Calculated properties

| formula | space group | case | functional | remark | result |
|---|---|---|---|---|---|
| Ta₂Nb₂C₃S₂ | P-3m1, #164 | gap: HSE06, wavelength: 248, period: 100, width: 30, height: 150 | Meep, on r2SCAN+rVV10 | - | wire-grid extinction ratio at 248 nm 43.1 dB; wire-grid transmittance at 248 nm 41 % |
| delafossite CuCoO₂ | R-3m, #166 | gap: HSE06, wavelength: 248, period: 100, width: 30, height: 150 | an index that was given by hand | with an index that was given by hand | wire-grid extinction ratio at 248 nm 62.9 dB; wire-grid transmittance at 248 nm 41 %; film's refractive index n at 248 nm 2.78; film's extinction coefficient k at 248 nm 1.62 |
| indium gallium oxide InGaO₂ | R-3m, #166 | - | Meep, on r2SCAN | - | wire-grid extinction ratio at 248 nm 11.6 dB; wire-grid transmittance at 248 nm 43 % |
| In2Ti5O12 | C2/m | gap: HSE06, wavelength: 248, period: 100, width: 30, height: 150 | Meep, on r2SCAN with the gap of HSE06 | - | wire-grid extinction ratio at 248 nm 34.6 dB; wire-grid transmittance at 248 nm 42 % |
| thallium niobium oxide Tl₂Nb₂O₇ | I2₁2₁2₁, #24 | gap: HSE06, wavelength: 248, period: 100, width: 30, height: 150 | Meep, on r2SCAN with the gap of HSE06 | - | wire-grid extinction ratio at 248 nm 41.6 dB; wire-grid transmittance at 248 nm 35 % |
| In2Ta4O11 | R-3c | - | Meep, on r2SCAN with the gap of HSE06 | - | wire-grid extinction ratio at 248 nm 24.3 dB; wire-grid transmittance at 248 nm 47 % |
| six-layer hexagonal barium ruthenium trioxide | - | - | Meep, on r2SCAN | - | wire-grid extinction ratio at 248 nm 16.8 dB; wire-grid transmittance at 248 nm 54 % |
| Li14Mg4Cd2ZnSi7Te28 | I-4 | gap: HSE06, wavelength: 248, period: 100, width: 30, height: 150 | Meep, on r2SCAN with the gap of HSE06 | a lower bound | wire-grid extinction ratio at 248 nm 66.1 dB |
| Ga₄OSe₄ | Cm, #8 | - | Meep, on r2SCAN with the gap of HSE06 | - | wire-grid extinction ratio at 248 nm 42.5 dB; wire-grid transmittance at 248 nm 37 % |
| LaBiO₂Te | Cmcm, #63 | - | Meep, on r2SCAN+rVV10 with the gap of HSE06 | - | wire-grid extinction ratio at 248 nm 34.5 dB; wire-grid transmittance at 248 nm 44 % |
| copper niobium oxide CuNbO₃ | R3c, #161 | - | Meep, on r2SCAN+U with the gap of HSE06 | - | wire-grid extinction ratio at 248 nm 14.8 dB; wire-grid transmittance at 248 nm 61 % |
| vanadium tungsten boride VW₂B₃ | Cmcm, #63 | - | Meep, on r2SCAN+D4 | - | wire-grid extinction ratio at 248 nm 37.9 dB; wire-grid transmittance at 248 nm 43 % |
| BiCuOSe | P4/nmm | - | Meep, on r2SCAN+rVV10 with the gap of HSE06 | - | wire-grid extinction ratio at 248 nm 40.6 dB; wire-grid transmittance at 248 nm 43 % |
| La₃RuON₄ | I4/mcm, #140 | - | Meep, on r2SCAN+rVV10 | - | wire-grid extinction ratio at 248 nm 36.8 dB; wire-grid transmittance at 248 nm 44 % |
| Zr4Al3C6 | P63/mmc | - | Meep, on r2SCAN | - | wire-grid extinction ratio at 248 nm 48.7 dB; wire-grid transmittance at 248 nm 41 % |
| Cu4Co3AlO8 | R-3m | - | Meep, on r2SCAN+U with the gap of HSE06 | - | wire-grid extinction ratio at 248 nm 50.1 dB; wire-grid transmittance at 248 nm 41 % |
| Li₆Mg₂CdSi₃Te₁₂ | I-4, #82 | - | Meep, on r2SCAN with the gap of HSE06 | - | wire-grid extinction ratio at 248 nm 63.8 dB; wire-grid transmittance at 248 nm 41 % |
| beryllium indium telluride BeIn₂Te₄ | I-4, #82 | - | Meep, on r2SCAN with the gap of HSE06 | - | wire-grid extinction ratio at 248 nm 42.5 dB; wire-grid transmittance at 248 nm 41 % |
| Zr₄N₄SeBr₂ | R-3m, #166 | - | Meep, on r2SCAN+D4 with the gap of HSE06 | - | wire-grid extinction ratio at 248 nm 34.8 dB; wire-grid transmittance at 248 nm 34 % |
| Cu₃Ag intermetallic | P4/nmm, #129 | - | Meep, on r2SCAN | - | wire-grid extinction ratio at 248 nm 19.4 dB; wire-grid transmittance at 248 nm 42 % |
| SrAg₂SiSe₄ | I-42m, #121 | - | Meep, on r2SCAN with the gap of HSE06 | - | wire-grid extinction ratio at 248 nm 41.4 dB; wire-grid transmittance at 248 nm 42 % |
| β-lead monoxide | - | gap: G0W0, wavelength: 248, period: 100, width: 30, height: 150 | Meep, on r2SCAN with the gap of G₀W₀@r2SCAN | - | wire-grid extinction ratio at 248 nm 38.9 dB; wire-grid transmittance at 248 nm 38 % |
| scandium molybdenum oxide Sc₃MoO₆ | R-3, #148 | - | Meep, on r2SCAN+U with the gap of HSE06 | - | wire-grid extinction ratio at 248 nm 3.8 dB; wire-grid transmittance at 248 nm 87 % |
| Pm₃Zn₂ intermetallic | P4/mmm, #123 | - | Meep, on r2SCAN | - | wire-grid extinction ratio at 248 nm 18.1 dB; wire-grid transmittance at 248 nm 44 % |
| PtPHSe | Pc | - | Meep, on r2SCAN with the gap of HSE06 | - | wire-grid extinction ratio at 248 nm 42.8 dB; wire-grid transmittance at 248 nm 40 % |
| VMoO5F | P21 | - | Meep, on r2SCAN+U with the gap of HSE06 | - | wire-grid extinction ratio at 248 nm 40.9 dB; wire-grid transmittance at 248 nm 40 % |
| platinum thorium selenide Pt₂ThSe₄ | Cmmm, #65 | - | Meep, on r2SCAN+rVV10 | - | wire-grid extinction ratio at 248 nm 34.3 dB; wire-grid transmittance at 248 nm 44 % |
| Os5Al3 | P4/mmm | - | Meep, on r2SCAN | - | wire-grid extinction ratio at 248 nm 28.7 dB; wire-grid transmittance at 248 nm 48 % |
| LiAlSiTe₄ | I-4, #82 | - | Meep, on r2SCAN with the gap of HSE06 | - | wire-grid extinction ratio at 248 nm 43.9 dB; wire-grid transmittance at 248 nm 39 % |
| rutile titania | P4₂/mnm, #136 | - | Meep, on r2SCAN+U with the gap of HSE06 | - | wire-grid extinction ratio at 248 nm 44.0 dB; wire-grid transmittance at 248 nm 37 % |
| alpha-molybdic oxide | - | - | Meep, on r2SCAN+U with the gap of HSE06 | - | wire-grid extinction ratio at 248 nm 26.5 dB; wire-grid transmittance at 248 nm 35 % |
| MgNb2N3 | P63/mmc | - | Meep, on r2SCAN | - | wire-grid extinction ratio at 248 nm 44.6 dB; wire-grid transmittance at 248 nm 40 % |